r²SCAN+U predicts that the (001) surface of BaCaFeF7 (space group P2/c) (ending in 3 F over Ba) has a local magnetic moment of the topmost Fe atoms of 4.00 μ_B.
r²SCAN+rVV10 predicts that the (0001) surface plane of 2H-molybdenum diselenide (outermost layer Se, subsurface Mo, from the bulk band edges) has an IP of 5.2 eV.
hybrid DFT (HSE06) gives the (001) surface plane of RuIn₃ (space group P4₂/mnm) (outermost layer In, subsurface In, from the bulk band edges) a conduction band minimum below the vacuum level of 3.4 eV.
r²SCAN with HSE06 band edges predicts that Pr on Ca's site in aragonite CaCO3 (space group Pnma) (remark: further charges may be stable; 4f levels left out) has a (-1/+1) level relative to the valence band maximum of 4.28 eV and a (-1/+1) level's depth below the conduction band minimum of 1.93 eV.
r²SCAN with HSE06 band edges predicts that an antimony-on-sulfur antisite defect (Sb_S) in alpha-sodium antimony disulfide has a number of singly occupied orbitals in the +3 charge state of 0.00, a number of singly occupied orbitals in the +1 charge state of 0.00, a number of singly occupied orbitals in the 0 charge state of 1 and a number of singly occupied orbitals in the -1 charge state of 0.00.
r²SCAN+U gives the (010) surface of CeB2O4Cl (space group P-1) (ending in Cl over Ce, O and O) an E_surf of 0.7 J/m².
r²SCAN with HSE06 band edges gives a bismuth-on-vanadium antisite defect (Bi_V) in tetragonal zircon bismuth vanadate (space group I4₁/amd) (remark: further charges may be stable) a zero-phonon line for hole capture in charge state -1 of 1.89 eV, a lattice relaxation energy for hole capture by the -1 charge state of 1.04 eV, a mean phonon energy of the q → q + 1 hole-capture transition with q = -1 of 48 meV, a Huang–Rhys factor S (lower bound, hole capture, q = -1) of 21.4, a classical barrier ΔEb for non-radiative hole capture in the -1 charge state of 0.18 eV and a PL peak position for radiative hole capture by the -1 charge state of 0.86 eV.
r²SCAN with HSE06 band edges gives the yttrium self-interstitial (Yᵢ) in YScO₃ (yttrium scandate) (space group Ibca) a number of singly occupied orbitals in the -3 charge state of 0.00.
DFT (r2SCAN) gives a dilute Cu solute in La4Rh3 (space group I-43d) (remark: it replaces Rh; with a chemical potential of -1.44 eV for the replaced atom) a heat of solution ΔH_sol from the pure element of -0.16 eV.
DFT (r2SCAN) gives migration of the Ti_Zn–V_Zn pair in ZnTe (zinc telluride) (space group F4̄3m) (zinc-blende, neutral charge state) a ΔEm for 3D migration of 1.20 eV and a highest transition-state energy among solute hops of 0.96 eV.
r²SCAN+rVV10 predicts that the (10-11) surface of RbYTe2 (space group P63/mmc) (ending in half a plane of Y over Rb, from the bulk band edges) has a conduction band minimum below the vacuum level of 2.2 eV.
DFT (r2SCAN) predicts that manganese dissolved at low concentration in SrRh₂Ga₂ (space group Fddd) (remark: it replaces Ga; with a chemical potential of -1.39 eV for the replaced atom) has a heat of solution ΔH_sol from the pure element of 0.37 eV.
DFT (r2SCAN) gives the (101̄2) surface plane of Zr₄Al₃C₆ (space group P6₃/mmc) (outermost layer Al, subsurface Zr (out of 3 Zr), C (out of AlC₂), Al, C (out of 4 C), AlC (out of AlC₂), Zr (out of 3 Zr), C, a half-occupied layer of C, Zr, Al, 2 Zr (out of 3 Zr), C (out of AlC₂), Al, 3 C (out of 4 C), AlC (out of AlC₂), 2 Zr (out of 3 Zr) and C) an E_surf of 2.6 J/m².
r²SCAN+rVV10 with HSE06 band edges gives a silver interstitial defect (Agᵢ) in α-germanium telluride (under the most favorable growth conditions for the defect) a defect formation energy at the valence band maximum (q = +1) of 1.23 eV and a defect formation energy at the valence band maximum (q = 0) of 1.96 eV.
DD-RSH-CAM gives S on W's site in WMoS4 (space group P-6m2) a (-1/0) level relative to the valence band maximum of 1.01 eV and a (-1/0) level's depth below the conduction band minimum of 0.41 eV.
DFT (r2SCAN) gives wolframite-type scandium niobate a ΔEf of -3.4 eV per atom.
r²SCAN+rVV10 with HSE06 band edges gives a hydrogen interstitial defect (Hᵢ) in LiNbCl₆ (lithium hexachloroniobate) (space group R3̄) (under the most favorable growth conditions for the defect) (remark: further charges may be stable; The perfect crystal gains by a distortion that a defect or a carrier set off in another calculation, so it is probably unstable at 0 K, and these numbers are for the undistorted form) an E_form (EF at midgap) of 0.06 eV.
hybrid DFT (HSE06) gives the (210) surface plane of cubic perovskite cesium strontium fluoride (outermost layer CsF, subsurface SrF₂, from the bulk band edges) a conduction band minimum below the vacuum level of -0.5 eV.
r²SCAN+rVV10 gives the (100) surface plane of orthorhombic lead(II) oxide (outermost layer Pb, subsurface O) a surface relaxation Δz of the outer Pb atoms (relative to the slab center, outward positive) of 0.02 Å.
hybrid DFT (HSE06) gives MnP₂S₆ (space group R3) a theoretical monolayer energy gap of 1.13 eV.
DFT (r2SCAN) predicts that a neutral F vacancy in tetragonal YOF (space group P4/nmm) (F-rich) has an unrelaxed E_form of 6.86 eV and a net moment change of 1 μ_B.
r²SCAN+U gives a random substitutional alloy of La₂NiPt₀.₂₅Ti₀.₇₅O₆ (space group P2₁/c) a mixing enthalpy of -0.2 meV/atom, a mixing enthalpy interaction parameter of -0.009 eV per shared site, a spin magnetisation per atom of 0.00 μB/atom, a mass density of 7.01 g cm⁻³ and an excess volume over the linear Vegard interpolation between end members of 0.0 %.
r²SCAN+rVV10 with HSE06 band edges gives a vacancy on the oxygen sublattice (V_O) in C₁₁H₁₀O₃ (space group P2₁) (2a position, fractional coordinates 0.21, 1.0, 0.91, equilibrated with the crystal's decomposition phases) (remark: Its formation energy is below zero at every Fermi level, so either the crystal takes up this defect in bulk, or a competing phase that would limit it isn't listed) an E_form (EF at midgap) of -0.36 eV.
DFT (r2SCAN) gives the (110) surface plane of Gd₂Ti₂O₇ (gadolinium titanate) (space group C2/m) (outermost layer O, subsurface O and Gd) a local magnetic moment of the topmost Gd atoms of 6.81 μ_B.
DFT (r2SCAN) gives the (101̄1) surface plane of Ti₂CN (space group R3̄m) (outermost layer a half-occupied layer of N, subsurface Ti) a surface relaxation Δz of the outer N atoms (relative to the slab center, outward positive) of -0.16 Å.
hybrid DFT (HSE06) gives Ca on Al's site next to La on Al's site in alpha-Al2O3 (space group R-3c) (remark: the host may rearrange around Ca_Al–La_Al(+1)) a (+1/+2) level relative to the valence band maximum of 0.39 eV, a (+1/+2) level's depth below the conduction band minimum of 7.72 eV, a (0/+1) level relative to the valence band maximum of 0.72 eV and a (0/+1) level's depth below the conduction band minimum of 7.38 eV.
DFT (r2SCAN) gives the (100) surface plane of Ti₃PtGa₂ (space group P4/mmm) (outermost layer PtGa₂, subsurface 3 Ti and, on the other side, outermost layer 3 Ti, subsurface PtGa₂) an average surface formation energy of 2.13 J/m² and a mean tensile surface stress averaged over in-plane directions of 2.0 N/m.
r²SCAN+rVV10 with HSE06 band edges gives substitutional holmium on the lanthanum site (Ho_La) in La₄Bi₂S₉ (space group Pnma) (4c lattice site at (0.05, 0.25, 0.24) in reduced coordinates) (remark: 4f levels left out) a (0/+2) level relative to the valence band maximum of 0.29 eV and a (0/+2) level's depth below the conduction band minimum of 1.42 eV.
r²SCAN with HSE06 band edges predicts that interstitial Co in 3C-SiC (space group F-43m) has a number of singly occupied orbitals in the +3 charge state of 0.00, a number of singly occupied orbitals in the +1 charge state of 2, a number of singly occupied orbitals in the 0 charge state of 1 and a number of singly occupied orbitals in the -1 charge state of 0.00.
r²SCAN with HSE06 band edges gives F on O's site in GeSi2O6 (space group C2/c) (site 8f at 0.11 0.12 0.55) a luminescence band width at room temperature for capture of a hole by the defect with charge 0 of 0.97 eV.
r²SCAN+rVV10 predicts that the (101̄) surface plane of C₈H₈Br₂CoN₂S₂ (space group C2/c) (outermost layer Br, subsurface 2 H, from the bulk band edges) has a conduction band minimum below the vacuum level of 4.5 eV.
hybrid DFT (HSE06) predicts that substitutional nitrogen on the selenium site (N_Se) in HgBeSe₂ (space group I4̄2d) has a (-1/+1) level relative to the valence band maximum of 0.33 eV and a (-1/+1) level's depth below the conduction band minimum of 1.53 eV.